r2SCAN run on Ti2AgC (R-3m) finished: formation energy from the elements = -0.53 eV per atom
r2SCAN run on MoGaAl (Cmcm) finished: formation energy from the elements = -0.24 eV per atom
LDA run on Ru-Ga compound Ru₃Ga (No. 51) finished: formation energy from the elements = -0.07 eV per atom
r2SCAN run on Zr₅TiNi₆BAs₅ (No. 11) finished: formation energy from the elements = -0.88 eV per atom
optB86b-vdW run on BiGeTe₃ (No. 36) finished: formation energy from the elements = -0.14 eV per atom
r2SCAN run on Ni₄Cu₂₀Be₂₂PbSn (No. 38) finished: formation energy from the elements = -0.13 eV per atom
r2SCAN run on BaAg2SnS4 (I222) finished: formation energy from the elements = -0.93 eV per atom
r2SCAN run on CoAlSi (cobalt aluminum silicide) (No. 62) finished: formation energy from the elements = -0.31 eV per atom
r2SCAN run on Mg-Ag compound Mg₅Ag₉ (No. 8) finished: formation energy from the elements = -0.14 eV per atom
r2SCAN run on Ir-Pt-Ag compound IrPt₁₂Ag₁₃ (No. 148) finished: formation energy from the elements = -0.04 eV per atom
PBEsol run on CeNb2C3 (P-3m1) finished: formation energy from the elements = -0.48 eV per atom
r2SCAN run on CdZnTe₂ (cadmium zinc telluride) (No. 122) finished: formation energy from the elements = -0.56 eV per atom
r2SCAN run on Zr₆Ta₅C₁₀O₂ (No. 164) finished: formation energy from the elements = -1.22 eV per atom
vdW-DF-cx run on Rb₂Na₄Ba₆Sr₃Te₁₂ (No. 123) finished: formation energy from the elements = -1.50 eV per atom
r2SCAN+rVV10 run on lead(II) oxide (No. 72) finished: formation energy from the elements = -1.26 eV per atom [experiment: PbO (phase not stated): formation enthalpy = -217.86 kJ/mol (298 K)]
r2SCAN run on La₄Sc₄AsSe₁₀Br (No. 1) finished: formation energy from the elements = -2.10 eV per atom
r2SCAN run on Mn-Ni-Al compound Mn₃Ni₃Al₂ (No. 160) finished: formation energy from the elements = -0.40 eV per atom
r2SCAN run on Zn₄P₆N₁₂S (No. 217) finished: formation energy from the elements = -0.69 eV per atom
r2SCAN run on Ir-Ga compound Ir₂Ga (No. 10), spin-paired calculation finished: formation energy from the elements = -0.25 eV per atom
r2SCAN run on ScHfN (scandium hafnium nitride) (No. 65) finished: formation energy from the elements = -1.32 eV per atom
r2SCAN run on LaRu3Si2 (P6/mmm) finished: formation energy from the elements = -0.69 eV per atom
r2SCAN run on Si2HCl (P3m1) finished: formation energy from the elements = -0.38 eV per atom
r2SCAN run on Ga₂GeS (No. 122) finished: formation energy from the elements = -0.38 eV per atom
HSE06 run on KLiCuPO₄ (No. 1) finished: formation energy from the elements = -2.01 eV per atom
r2SCAN run on Ru₂AlSi₂ (ruthenium aluminum silicide) (No. 139) finished: formation energy from the elements = -0.66 eV per atom
r2SCAN run on LiCaLu₃₁O₄₆ (lithium calcium lutetium oxide) (No. 1) finished: formation energy from the elements = -3.71 eV per atom
PBEsol run on GeSiB5 (C2) finished: formation energy from the elements = 0.02 eV per atom
r2SCAN run on Pd8Be (Fm-3m) finished: formation energy from the elements = -0.04 eV per atom
r2SCAN run on Fe₄Sb₅Te₃ (No. 1), spin-paired calculation finished: formation energy from the elements = 0.08 eV per atom
r2SCAN run on RbCuGaAlS4 (C2/c) finished: formation energy from the elements = -1.12 eV per atom
r2SCAN run on CaLaLuHfO₆ (No. 7) finished: formation energy from the elements = -3.71 eV per atom
r2SCAN+rVV10 run on La-Mg-Pd compound LaMgPd (No. 189) finished: formation energy from the elements = -0.64 eV per atom